DFT results

transition-state theory on r2SCAN+rVV10 gives HfCl4 adsorbed on non-crystalline SiO2 with an areal fluorine density of 4.1 atoms nm⁻² (1.45 nm² cell) (remark: not checked against measurements; one patch of a glass that a learned potential made; the slab has a lower form) an Arrhenius E_des for intact molecular desorption at 250 °C of 0.51 eV, a log10(ν_des / s⁻¹) for desorption of the intact molecule at 250 °C of 16.4, a log10 k_des (k_des in s⁻¹) for desorption of the intact molecule at 150 °C of 10.3, a log10 k_des (k_des in s⁻¹) for desorption of the intact molecule at 250 °C of 11.5, a log10 k_des (k_des in s⁻¹) for desorption of the intact molecule at 350 °C of 12.3 and a log10 k_des (k_des in s⁻¹) for desorption of the intact molecule at 450 °C of 12.8.
rev-vdW-DF2 with HSE06 band edges gives the point defect P_i in zinc-blende GeSi (F-43m, no. 216) (with the pure elements as reservoirs) (remark: a lower state may be missing; not checked against measurements) an E_form (E_F at midgap) of 3.25 eV and a most stable charge state with the Fermi level at midgap of -1 e.
rev-vdW-DF2 predicts that MoOCp adsorbed on Mo(111) has a q_Bader(ads) of -1.28 e, a work-function difference between the surface with and without the adsorbate, one adsorbate per 1.2 nm² of -0.15 eV and a top harmonic vibrational frequency of the adsorbed species of 3101 1/cm.
HSE06-D3(BJ) on r2SCAN+rVV10 geometries gives a bilayer of WSSe (S-W-Se from the bottom) on MoSe2 midway between AbA BaB and AbA CbC stacking (sites lettered from the bottom, anions in capitals, strained to a common lattice) (remark: not checked against measurements) an electrostatic potential difference (vacuum above minus vacuum below) of 712.7 mV.